Calculated properties

Pt5Ga3 on β-Ga2O3(100) by r2SCAN meta-GGA -> interface energy 1.33 J/m²
Li/BeTe (001) Schottky junction by r2SCAN meta-GGA -> interface energy -2.70 J/m²
Mg/CdZnTe<sub>2</sub> (001) Schottky junction by r2SCAN meta-GGA -> interface energy -0.57 J/m²
Li/AlSb (001) Schottky junction by r2SCAN meta-GGA -> interface energy -2.10 J/m²
V<sub>3</sub>Rh/GaN (10-10) Schottky junction by r2SCAN meta-GGA -> interface energy 1.76 J/m²
CoSi<sub>2</sub>/Si (111) Schottky junction, with interfacial Pt by r2SCAN meta-GGA -> interface energy 0.11 J/m²
VNi2 on Ge(110) by r2SCAN meta-GGA -> interface energy 0.74 J/m²
Er<sub>3</sub>Si<sub>5</sub>/CdSe (0001) Schottky junction by r2SCAN meta-GGA -> interface energy -1.14 J/m²
α-FeSi<sub>2</sub>/Si (100) Schottky junction, with interfacial In by r2SCAN meta-GGA -> interface energy 1.24 J/m²
Mo<sub>2</sub>N/InP (110) Schottky junction by r2SCAN meta-GGA -> interface energy 1.19 J/m²
SrSi/Si (110) Schottky junction, with interfacial Ge by r2SCAN meta-GGA -> interface energy 0.53 J/m²
LaPt5 on AlP(001) by r2SCAN meta-GGA -> interface energy 0.41 J/m²
Hf<sub>3</sub>Si<sub>2</sub>/Si (111) Schottky junction, with interfacial Au by r2SCAN meta-GGA -> interface energy 0.85 J/m²
PdH/β-Ga<sub>2</sub>O<sub>3</sub> (-201) Schottky junction by r2SCAN meta-GGA -> interface energy 0.29 J/m²
W/Ga<sub>2</sub>AsP (110) Schottky junction by r2SCAN meta-GGA -> interface energy 1.74 J/m²
MgEr/GaP (100) Schottky junction by r2SCAN meta-GGA -> interface energy -1.80 J/m²
PdSn<sub>3</sub>/3C-SiC (110) Schottky junction by r2SCAN meta-GGA -> interface energy 2.00 J/m²
Ag3Sn on c-BN(110) by r2SCAN meta-GGA -> interface energy 3.61 J/m²
YPt<sub>2</sub>/6H-SiC (000-1) Schottky junction by r2SCAN meta-GGA -> interface energy 1.01 J/m²
LaB<sub>6</sub>/GaN (0001) Schottky junction by r2SCAN meta-GGA -> interface energy 1.90 J/m²
WGe<sub>2</sub>/SiGe (110) Schottky junction by r2SCAN meta-GGA -> interface energy 1.06 J/m²
MgAg on AlGaN2(0001) by r2SCAN meta-GGA -> interface energy 1.07 J/m²
Lu<sub>3</sub>Si<sub>5</sub>/AlSb (001) Schottky junction by r2SCAN meta-GGA -> interface energy 0.55 J/m²
C<sub>49</sub>-TiSi<sub>2</sub>/c-BN (001) Schottky junction by r2SCAN meta-GGA -> interface energy 2.93 J/m²
RuZn3 on diamond(001) by r2SCAN meta-GGA -> interface energy 3.95 J/m²
La<sub>5</sub>Si<sub>3</sub>/Si (100) Schottky junction, with interfacial Li by r2SCAN meta-GGA -> interface energy -0.02 J/m²
Al/4H-SiC (0001) Schottky junction by r2SCAN meta-GGA -> interface energy 1.52 J/m²
VIr on SiGe(001) by r2SCAN meta-GGA -> interface energy 0.61 J/m²
Ta<sub>3</sub>Au/ZnO (10-10) Schottky junction by r2SCAN meta-GGA -> interface energy -0.30 J/m²
Li/InAlAs<sub>2</sub> (001) Schottky junction by r2SCAN meta-GGA -> interface energy -2.60 J/m²
VCoSi/AlGaAs<sub>2</sub> (001) Schottky junction by r2SCAN meta-GGA -> interface energy 1.99 J/m²
PdAs<sub>2</sub>/InAlP<sub>2</sub> (001) Schottky junction by r2SCAN meta-GGA -> interface energy 0.88 J/m²